Calculated properties

Within PBEsol with spin–orbit coupling, CuAl2-type Ta2Ni [I4/mcm, tetragonal] is found to have a Drude plasma frequency of 3.7 eV, an rms Fermi velocity √⟨v_F²⟩ of 0.27 ×10⁶ m/s, a logarithmic moment ω_ln of the Eliashberg function of 14 meV, an Allen–Dynes root-mean-square phonon frequency ω_2 of 17 meV, a λ⟨ω²⟩ of 190 meV² and a median phonon energy weighted by α²F(ω)/ω of 14 meV.